Computed values

| Crystal | Case | Theory | Remark | Average angle between the molecular tails and the surface normal [degrees] |
|---|---|---|---|---|
| clean MgO(100) surface | ordered monolayer of the alcohol C10H5F17O (R-OH → RO* + H*, R = 1H,1H,2H,2H-perfluorodecyl, H* on a surface anion), 3.25 molecules per nm², 2 per cell | rev-vdW-DF2 | this kind of calculation missed its lab check; such tilts were far too large; protons moved, so the layer isn't quite the equation's product | 33.5 |
| bare (0001) surface of θ-TaN ending in an Ta layer | ordered monolayer of the carboxylic acid C9H18O2 (R-COOH → RCOO* + ½ H2, R = octyl), 5.38 molecules per nm², 2 per cell | rev-vdW-DF2 | this kind of calculation missed its lab check; such tilts were far too large; a carboxylate has bent over, and binds through its carbon too | 28.5 |